1. amorphous InGaZnO4 (cooled at 270 K/ps), Ga atom (bonded to 4 O at 1.83 to 1.88 Å), defect-free, quenched sample 7: LAK on r²SCAN geometries (remark: such values missed their lab check; a learned potential made the glass) ⁷¹Ga quadrupole coupling constant (C_Q) 14.4 MHz